Calculated properties

r2SCAN predicts that the (40-1) surface of NiV2S4 (C2/m) (ending in S over V) has a moment within spheres of topmost atoms (V) of 1.29 μB and a moment within spheres of topmost atoms (Ni) of 1.07 μB.
r2SCAN predicts that the (010) surface of NaPr2IrO6 (P21/c) (ending in O over O and Pr) (remark: 4f moments left out) has a moment within spheres of topmost atoms (Ir) of 0.71 μB.